Simulation summary

| Crystal | Space group | Case | Method | V/N [Å³/atom] |
|---|---|---|---|---|
| Pb₃CdSeTe₃ | Pmmm, no. 47 | uniaxial strain ∥ [010]: -3.6% | GFN1-xTB (tight binding) | 27.7 |
| InGaPAs | P3m1 | - | LDA | 23.7 |
| RuNi₂Al intermetallic | Fm-3m, no. 225 | - | PBEsol | 12.0 |
| FePt3B4 | Pm | - | PET-OMat-S (machine-learned potential) | 10.2 |
| Cs2HfCl6 | Fm-3m | - | PET-OMat-S+D3(BJ) (machine-learned potential) | 31.4 |
| ordered Cd₀.₇₅Zn₀.₂₅S | P3m1, no. 156 | under biaxial strain of +2.4% in the (0001) plane | LDA | 23.0 |
| CoAl4 | C2/m | at 10 GPa | PET-OMAD-S (machine-learned potential) | 13.0 |
| PtCoNi₂Si₈ (platinum cobalt nickel silicide) | Cm, no. 8 | - | PBE | 13.9 |
| CoPtSi₂ (cobalt platinum silicide) | Pmc2₁, no. 26 | under biaxial strain of +2.25% in the (001) plane | MACE-MPA-0 (machine-learned potential) | 13.8 |
| Ti₂CrN₃ (titanium chromium nitride) | P-3m1, no. 164 | - | MACE-MPA-0 (machine-learned potential) | 9.1 |
| Co₂MoVSb₄ (cobalt molybdenum vanadium antimonide) | P-6m2, no. 187 | - | PW91 | 18.8 |
| Bi₃TiAl₂O₉ (bismuth titanium aluminum oxide) | P4/mmm, no. 123 | at 8 GPa | PBEsol | 10.7 |
| ordered Sc₀.₅In₀.₂₅Ga₀.₂₅N | Pmm2, no. 25 | - | PBEsol | 11.2 |
| Tl₃Mn₂F₇ (thallium manganese fluoride) | I4/mmm, no. 139 | - | PBE+U | 17.5 |
| Mg3ZnO4 | Imm2 | -2% uniaxial strain along [100] | rigid-ion Morse (force field) | 11.1 |
| NbMoCo₄ intermetallic | F-43m, no. 216 | uniaxial strain ∥ [111]: +1% | PBEsol | 11.9 |